SCAN predicts that orthorhombic Li2SiSe3 (Cmc21) has a mean electron effective mass of 0.58 electron masses. LDA (VWN) gives cubic manganese disulfide (Fd-3m) a density of states within about 0.4 eV of the Fermi level of 0.403 states/eV per atom, a spin polarisation near the Fermi level of -16.36 % and a largest spin moment on one atom of 2.761 μB. Measurements on MnS2 (Pa-3) find an ordered moment of 5 μB (for Mn, 4.2 K). r2SCAN+D3(BJ) gives hexagonal antimony pentachloride (P63/mmc) (remark: doubtful) a hole mass (harmonic mean over directions) of 3.833 m_e. HSE06 predicts that tetragonal NbRuN (P4/nmm) has an elastic constant C33 of 511.4 GPa, an elastic constant C44 of 153.1 GPa, a Poisson's ratio (Hill average) of 0.259, a longitudinal speed of sound in a polycrystal of 7.545 km/s, a transverse speed of sound in a polycrystal of 4.303 km/s and an elastic Debye temperature of 626.2 K.